We ran r²SCAN+rVV10 on the reaction In-O + H2 → In-H + H-O of one molecule with one In-O bond in In$_{2}$O$_{3}$ in non-crystalline form (at one 2.05 Å bond picked for a low product, with the attacked In bonded to 5 O, and the leaving O to 3 In at angles of 100° and 141° to the bond, before the molecule comes) (remark: a learned potential made the glass) and found that its attacked-In Bader charge is 1.89 e and its net Bader charge on the departing O is -1.27 e.
When the reaction In-O + HCl → In-Cl + H-O of one molecule with one In-O bond in InGaZnO$_{4}$ in non-crystalline form (at one 2.2 Å bond picked as typical, with the attacked In bonded to 5 O, and the leaving O to 2 Zn and 2 In at angles of 103°, 104° and 105° to the bond, in the product) is calculated with r²SCAN+rVV10 (remark: a learned potential made the glass; other bonds change too; the molecule falls apart with no barrier), the attacked-In Bader charge is 1.89 e, the net Bader charge on the departing O is -1.26 e, the Bader charge of the chlorine from the molecule is -0.66 e and the transferred-H Bader charge is 0.61 e.